Calculated properties

With scalar-relativistic r2SCAN, we obtain for a neutral B atom interacting with a neutral W atom in vacuum (ΔE = E_pair − ΣE_atom, lowest electronic state identified) (remark: not checked against measurements; lacks spin-orbit coupling, which matters here) an interatomic potential at 0.7 Å of 188.0 eV, an interatomic potential at 0.8 Å of 110.5 eV, an interatomic potential at 0.9 Å of 65.56 eV, an interatomic potential at 1 Å of 39.01 eV, an interatomic potential at 1.1 Å of 22.90 eV and an interatomic potential at 1.2 Å of 13.12 eV.
Calculations on a neutral Zn atom interacting with a neutral Rh atom in vacuum (ΔE = E_pair − ΣE_atom, lowest electronic state identified) with scalar-relativistic MP2 (remark: not checked against measurements) yield an interatomic potential at 1.3 Å of 33.75 eV, an interatomic potential at 1.4 Å of 20.81 eV, an interatomic potential at 1.5 Å of 12.61 eV, an interatomic potential at 1.6 Å of 7.360 eV, an interatomic potential at 1.8 Å of 1.436 eV and an interatomic potential at 2 Å of -0.782 eV.
Calculations on an isolated pair of neutral V and W atoms (lowest electronic state found, relative to the separate atoms) with scalar-relativistic MP2 (remark: not checked against measurements; lacks spin-orbit coupling, which matters here; less sure, as one determinant describes the pair poorly) yield an interatomic potential at 2 Å of -1.939 eV.
With scalar-relativistic PBE0, we obtain for a neutral Ti atom interacting with a neutral Zr atom in vacuum (ΔE = E_pair − ΣE_atom, lowest electronic state identified) (remark: not checked against measurements) an interatomic potential at 2 Å of -1.889 eV.
Calculations on an isolated pair of neutral K and Tc atoms (lowest electronic state found, relative to the separate atoms) with scalar-relativistic LDA (remark: not checked against measurements) yield an interatomic potential at 0.6 Å of 834.4 eV, an interatomic potential at 0.7 Å of 504.4 eV, an interatomic potential at 0.8 Å of 303.0 eV, an interatomic potential at 0.9 Å of 182.8 eV, an interatomic potential at 1 Å of 114.5 eV and an interatomic potential at 1.1 Å of 72.90 eV.
Calculations on an isolated pair of neutral Ni and I atoms (lowest electronic state found, relative to the separate atoms) with scalar-relativistic Hartree-Fock (remark: not checked against measurements) yield an interatomic potential at 0.3 Å of 9114.4 eV, an interatomic potential at 0.35 Å of 6129.5 eV, an interatomic potential at 0.4 Å of 4304.7 eV, an interatomic potential at 0.45 Å of 3070.6 eV, an interatomic potential at 0.5 Å of 2186.5 eV and an interatomic potential at 0.6 Å of 1181.6 eV.
With scalar-relativistic Hartree-Fock, we obtain for a neutral Mg atom interacting with a neutral Sc atom in vacuum (ΔE = E_pair − ΣE_atom, lowest electronic state identified) (remark: not checked against measurements) an interatomic potential at 0.45 Å of 819.6 eV, an interatomic potential at 0.5 Å of 601.4 eV, an interatomic potential at 0.6 Å of 348.2 eV, an interatomic potential at 0.7 Å of 220.7 eV, an interatomic potential at 0.8 Å of 150.0 eV and an interatomic potential at 0.9 Å of 105.8 eV.
With scalar-relativistic r2SCAN, we obtain for a neutral V atom interacting with a neutral Br atom in vacuum (ΔE = E_pair − ΣE_atom, lowest electronic state identified) (remark: not checked against measurements) an interatomic potential at 0.25 Å of 8565.0 eV, an interatomic potential at 0.3 Å of 5598.9 eV, an interatomic potential at 0.35 Å of 3882.6 eV, an interatomic potential at 0.4 Å of 2664.9 eV, an interatomic potential at 0.45 Å of 1862.4 eV and an interatomic potential at 0.5 Å of 1343.5 eV.
With scalar-relativistic Hartree-Fock, we obtain for an isolated pair of neutral Hf and Ta atoms (lowest electronic state found, relative to the separate atoms) (remark: not checked against measurements; lacks spin-orbit coupling, which matters here) an interatomic potential at 1.8 Å of 6.101 eV, an interatomic potential at 2 Å of 2.236 eV and an interatomic potential at 2.2 Å of 0.894 eV.
With scalar-relativistic LDA, we obtain for an isolated pair of neutral He and Ta atoms (lowest electronic state found, relative to the separate atoms) (remark: not checked against measurements; lacks spin-orbit coupling, which matters here) an interatomic potential at 3.25 Å of -0.008 eV.
Calculations on a neutral O atom interacting with a neutral Re atom in vacuum (ΔE = E_pair − ΣE_atom, lowest electronic state identified) with scalar-relativistic ωB97M-V (remark: not checked against measurements) yield an interatomic potential at 0.2 Å of 9377.3 eV, an interatomic potential at 0.25 Å of 5751.5 eV, an interatomic potential at 0.3 Å of 3731.1 eV, an interatomic potential at 0.35 Å of 2486.2 eV, an interatomic potential at 0.4 Å of 1710.3 eV and an interatomic potential at 0.45 Å of 1213.8 eV.
Calculations on a neutral He atom interacting with a neutral Ti atom in vacuum (ΔE = E_pair − ΣE_atom, lowest electronic state identified) with scalar-relativistic CCSD(T) (remark: not checked against measurements) yield an interatomic potential at 0.25 Å of 717.3 eV, an interatomic potential at 0.3 Å of 486.3 eV, an interatomic potential at 0.35 Å of 337.6 eV, an interatomic potential at 0.4 Å of 239.6 eV, an interatomic potential at 0.45 Å of 174.2 eV and an interatomic potential at 0.5 Å of 129.7 eV.